First-principles data

* Ca3CoIn3Sn2 (P-62m), neutral In-on-Ca antisite, 27-atom cell, from the pure elements: hybrid DFT (HSE06) (remark: doubtful: it includes the strain energy of another functional's geometry) formation energy E_f 0.82 eV
* Ba2SH2 (P-3m1, no. 164), Sb_S defect, substituted fraction x = 1/6: DFT (r2SCAN) cell spin magnetic moment 1 μ_B, max. atomic spin moment m_s 0.305 μ_B
* SrCaTi2O6 (I-42m): rigid-ion Morse (force field) (remark: doubtful: the cell and its end members may not have kept one structure) mixing enthalpy with respect to I4/mcm CaTiO3 and I4/mcm SrTiO3 12.34 meV per atom
* MgAu6 (P4/mmm, no. 123), neutral V_Au defect (12-fold site), 28-atom host supercell, Mg-rich regime: vdW-DF-cx (remark: doubtful: it includes the strain energy of another functional's geometry) formation energy E_f 0.97 eV
* Ti8Ta (I4/mmm, no. 139), (110) face, 12.2 Å thick: optPBE-vdW workfunction 4.30 eV
* Ga3P2As (Cc, no. 9), neutral As_Ga defect (site 2 of 3), relative to the pure elements, supercell of 36 atoms: DFT (r2SCAN) formation energy E_f 2.77 eV
* Zr3O (P6322, no. 182), Se_O defect, substituted fraction x = 1/6: DFT (LDA) (remark: doubtful: it includes the strain energy of another functional's geometry) ΔE_sub 5.32 eV
* Hf2CrIn (P4/mmm, no. 123), neutral O_i defect, relative to the pure elements, supercell of 32 atoms: rVV10 (remark: doubtful: it includes the strain energy of another functional's geometry) formation energy E_f -2.19 eV